DFT results

Calculations on InGa2N3 in R3, No. 146 (+1.6% uniaxial strain along [0001], other dimensions held) with DFT-PBEsol yield a computed band gap of 0.69 eV.

Calculations on CrFeAl2Ge2 in P-4m2 (+3% biaxial strain in the (100) plane, other dimensions held) with DFT-PBE yield a computed band gap of 0.00 eV.